transition-state theory on rev-vdW-DF2//r2SCAN+rVV10 (no better than guessing on published processes) run on bare TiN(100) versus amorphous Al2O3 with 7.2 OH per nm², initial uptake of WF6 after the inhibitor aniline (100 Pa; a layer with a one-molecule gap in each cell wherever it stays), precursor at 10 Pa (remark: this method missed its lab check on sticking probabilities; first steps on ideal surfaces, not a film's selectivity; one patch of a glass that a learned potential made; the limits are for a further step that takes 1 s or no time; the slab has a lower form; this approach missed its lab check on selectivity; uptake on TiN(100) is rough) finished: lower-bound log₁₀ uptake-rate ratio, TiN(100)/Al₂O₃, at 250 °C = -2.0, upper limit of the common logarithm of the ratio of the uptake rate on the (100) surface of TiN to that on Al₂O₃ at 250 °C = -1.0